| Compound | System | Theory | Remark | Result |
|---|---|---|---|---|
| reaction of [HfCl2(OH)4]²⁻ with Cl⁻ and H⁺ in water to give [HfCl3(OH)3]²⁻ and H2O | - | ωB97M-V/SMD//B3LYP-D4 with 12 explicit outer waters | not checked against measurements, and ωB97M-V/SMD's mean absolute error on binding constants is 1.8 log units | logarithm of the equilibrium constant (log_10 K) at 25 °C 2.6; ΔrG° at 25 °C -14.8 kJ mol⁻¹ |
| the aqueous equilibrium [Zr(HPO4)(OH)2(H2O)3] + H3PO4 + H2O ⇌ [Zr(HPO4)(H2PO4)(OH)(H2O)5] | ligand, in any protonation state: phosphate | ωB97M-V/SMD//B3LYP-D4 with 12 explicit outer waters | not checked against measurements, and ωB97M-V/SMD's mean absolute error on binding constants is 1.8 log units | logarithm of the equilibrium constant (log_10 K) at 25 °C 6.5; ΔrG° at 25 °C -37.4 kJ mol⁻¹ |
| aqueous ligand substitution [BF3(OH)]⁻ + HF → [BF4]⁻ + H2O | - | ωB97M-V/SMD//B3LYP-D4 with no outer waters | not checked against measurements, and ωB97M-V/SMD's mean absolute error on binding constants is 8.1 log units | logarithm of the equilibrium constant (log_10 K) at 25 °C 7.7; ΔrG° at 25 °C -44.1 kJ mol⁻¹ |
| the aqueous equilibrium [VO2(H2O)4]⁺ + C2H5NO2 ⇌ [VO(C2H5NO2)(OH)2(H2O)2]⁺ + H2O | ligand, in any protonation state: glycinate | ωB97M-V/SMD//B3LYP-D4 with no outer waters | not checked against measurements, and ωB97M-V/SMD's mean absolute error on binding constants is 8.1 log units | logarithm of the equilibrium constant (log_10 K) at 25 °C 5.4; ΔrG° at 25 °C -30.5 kJ mol⁻¹ |
| aqueous conversion of [WO2(OH)2(H2O)2] and C2H2O4 into [WO(C2O4)(OH)2(H2O)] with elimination of 2 H2O | ligand, in any protonation state: oxalate | r2SCAN-D4/SMD//B3LYP-D4 with 12 explicit outer waters | not checked against measurements, and ωB97M-V/SMD's mean absolute error on binding constants is 1.8 log units; a species often fell apart among outer waters | logarithm of the equilibrium constant (log_10 K) at 25 °C 4.5 |
| ligand-exchange equilibrium [As(OH)3] + H3PO4 ⇌ [As(H2PO4)(OH)2] + H2O in water | ligand, in any protonation state: phosphate | r2SCAN-D4/SMD//B3LYP-D4 with 12 explicit outer waters | not checked against measurements, and ωB97M-V/SMD's mean absolute error on binding constants is 1.8 log units; a structure keeps a stray imaginary mode | logarithm of the equilibrium constant (log_10 K) at 25 °C -5.3 |
| ligand-exchange equilibrium [Zr(C2O4)(OH)2(H2O)3] + C2H2O4 ⇌ [Zr(C2O4)2(H2O)4] + H2O in water | ligand, in any protonation state: oxalate | ωB97M-V/SMD//B3LYP-D4 with 12 explicit outer waters | not checked against measurements, and ωB97M-V/SMD's mean absolute error on binding constants is 1.8 log units | logarithm of the equilibrium constant (log_10 K) at 25 °C 10.1; ΔrG° at 25 °C -57.4 kJ mol⁻¹ |
| the aqueous equilibrium [VOF3(OH)(H2O)]⁻ + HF ⇌ [VOF4(H2O)]⁻ + H2O | - | r2SCAN-D4/SMD//B3LYP-D4 with 12 explicit outer waters | not checked against measurements, and ωB97M-V/SMD's mean absolute error on binding constants is 1.8 log units | logarithm of the equilibrium constant (log_10 K) at 25 °C 3.4 |
| ligand-exchange equilibrium [Ti(OH)4(H2O)2] + CH4N2O ⇌ [TiO(CH4N2O)(OH)2(H2O)2] + H2O in water | ligand, in any protonation state: urea | ωB97M-V/SMD//B3LYP-D4 with 12 explicit outer waters plus a DLPNO-CCSD(T) correction found without them | not checked against measurements, and ωB97M-V/SMD's mean absolute error on binding constants is 1.8 log units | logarithm of the equilibrium constant (log_10 K) at 25 °C 8.4 |
| the aqueous equilibrium [WO2(OH)2(H2O)2] + C2H5NO2 ⇌ [WO2(C2H4NO2)(OH)(H2O)] + 2 H2O | ligand, in any protonation state: glycinate | r2SCAN-D4/SMD//B3LYP-D4 with 12 explicit outer waters | not checked against measurements, and ωB97M-V/SMD's mean absolute error on binding constants is 1.8 log units | logarithm of the equilibrium constant (log_10 K) at 25 °C 0.2 |
| ligand exchange [ZrCl(OH)3(H2O)2] + Cl⁻ + H⁺ ⇌ [ZrCl2(OH)2(H2O)2] + H2O in water | - | r2SCAN-D4/SMD//B3LYP-D4 with 12 explicit outer waters | not checked against measurements, and ωB97M-V/SMD's mean absolute error on binding constants is 1.8 log units | logarithm of the equilibrium constant (log_10 K) at 25 °C -0.6 |
| aqueous ligand substitution [Sb(OH)4]⁻ + C3H4O4 → [Sb(C3H2O4)(OH)2(H2O)]⁻ + H2O | ligand, in any protonation state: malonate | ωB97M-V/SMD//B3LYP-D4 with 12 explicit outer waters | not checked against measurements, and ωB97M-V/SMD's mean absolute error on binding constants is 1.8 log units | logarithm of the equilibrium constant (log_10 K) at 25 °C 9.6; ΔrG° at 25 °C -55.1 kJ mol⁻¹ |
| the aqueous equilibrium [Zr(OH)2(H2O)6]²⁺ + C3H4O4 ⇌ [Zr(C3H3O4)(OH)(H2O)5]²⁺ + 2 H2O | ligand, in any protonation state: malonate | PBE0-D3(BJ)/SMD//B3LYP-D4 with 12 explicit outer waters | not checked against measurements, and ωB97M-V/SMD's mean absolute error on binding constants is 1.8 log units | logarithm of the equilibrium constant (log_10 K) at 25 °C 2.5 |
| the aqueous equilibrium [TiO(C2O4)(OH)2]²⁻ + C2H2O4 ⇌ [Ti(C2O4)2(OH)2]²⁻ + H2O | ligand, in any protonation state: oxalate | PBE0-D3(BJ)/SMD//B3LYP-D4 with no outer waters | not checked against measurements, and ωB97M-V/SMD's mean absolute error on binding constants is 8.1 log units | logarithm of the equilibrium constant (log_10 K) at 25 °C 17.7 |
| aqueous ligand substitution [Si(C3H2O4)(OH)3]⁻ + C3H4O4 → [Si(C3H2O4)2(OH)(H2O)]⁻ + H2O | ligand, in any protonation state: malonate | DLPNO-CCSD(T)/CBS//B3LYP-D4 plus ωB97M-V/SMD solvation with no outer waters | not checked against measurements, and ωB97M-V/SMD's mean absolute error on binding constants is 8.1 log units | logarithm of the equilibrium constant (log_10 K) at 25 °C -0.7 |
| binding of C2H5NO2 to [WO4]²⁻ in water to give [WO3(C2H4NO2)(OH)]²⁻ | ligand, in any protonation state: glycinate | DLPNO-CCSD(T)/CBS//B3LYP-D4 plus ωB97M-V/SMD solvation with no outer waters | not checked against measurements, and ωB97M-V/SMD's mean absolute error on binding constants is 8.1 log units | logarithm of the equilibrium constant (log_10 K) at 25 °C -0.9 |
| aqueous conversion of [NbO(OH)3(H2O)2] and C4H6O6 into [Nb(C4H4O6)(OH)3(H2O)] with elimination of 2 H2O | ligand, in any protonation state: L-tartrate | ωB97M-V/SMD//B3LYP-D4 with 12 explicit outer waters plus a DLPNO-CCSD(T) correction found without them | not checked against measurements, and ωB97M-V/SMD's mean absolute error on binding constants is 1.8 log units | logarithm of the equilibrium constant (log_10 K) at 25 °C 3.1 |
| aqueous conversion of [Hf(C2H3O2)(OH)3(H2O)3] and C2H4O2 into [Hf(C2H3O2)2(OH)2(H2O)2] with elimination of 2 H2O | ligand, in any protonation state: acetate | ωB97M-V/SMD//B3LYP-D4 with 12 explicit outer waters | not checked against measurements, and ωB97M-V/SMD's mean absolute error on binding constants is 1.8 log units | logarithm of the equilibrium constant (log_10 K) at 25 °C 3.5; ΔrG° at 25 °C -20.2 kJ mol⁻¹ |
| aqueous conversion of [TaO(OH)3(H2O)2] and C4H6O6 into [Ta(C4H4O6)(OH)3(H2O)] with elimination of 2 H2O | ligand, in any protonation state: L-tartrate | r2SCAN-D4/SMD//B3LYP-D4 with 12 explicit outer waters | not checked against measurements, and ωB97M-V/SMD's mean absolute error on binding constants is 1.8 log units | logarithm of the equilibrium constant (log_10 K) at 25 °C 6.4 |
| aqueous equilibrium [TeO(OH)2(H2O)2] + Cl⁻ + H⁺ ⇌ [TeCl(OH)3(H2O)2] | - | PBE0-D3(BJ)/SMD//B3LYP-D4 with 12 explicit outer waters | not checked against measurements, and ωB97M-V/SMD's mean absolute error on binding constants is 1.8 log units | logarithm of the equilibrium constant (log_10 K) at 25 °C 2.7 |
| aqueous-phase ligand substitution step [SiO2F(OH)]²⁻ + HF ⇄ [SiO2F2]²⁻ + H2O | - | ωB97M-V/SMD//B3LYP-D4 with 12 explicit outer waters plus a DLPNO-CCSD(T) correction found without them | not checked against measurements, and ωB97M-V/SMD's mean absolute error on binding constants is 1.8 log units | logarithm of the equilibrium constant (log_10 K) at 25 °C 5.9 |
| ligand-exchange equilibrium [RuO(HO2)(O2)(OH)(H2O)] + H2O2 ⇌ [RuO(HO2)2(O2)(H2O)] + H2O in water | ligand, in any protonation state: peroxide | r2SCAN-D4/SMD//B3LYP-D4 with no outer waters | not checked against measurements, and ωB97M-V/SMD's mean absolute error on binding constants is 8.1 log units; a ligand is largely a radical, so the oxidation state is only formal | logarithm of the equilibrium constant (log_10 K) at 25 °C 3.1 |
| the aqueous equilibrium [MoO(OH)4]⁻ + Cl⁻ + H⁺ ⇌ [MoOCl(OH)3(H2O)]⁻ | - | ωB97M-V/SMD//B3LYP-D4 with no outer waters and a literature proton hydration energy | not checked against measurements, and ωB97M-V/SMD's mean absolute error on binding constants is 8.1 log units | logarithm of the equilibrium constant (log_10 K) at 25 °C 6.6; ΔrG° at 25 °C -37.7 kJ mol⁻¹ |
| aqueous ligand substitution [GeF2(OH)3]⁻ + HF → [GeF3(OH)2]⁻ + H2O | - | ωB97M-V/SMD//B3LYP-D4 with 12 explicit outer waters | not checked against measurements, and ωB97M-V/SMD's mean absolute error on binding constants is 1.8 log units | logarithm of the equilibrium constant (log_10 K) at 25 °C 3.0; ΔrG° at 25 °C -16.8 kJ mol⁻¹ |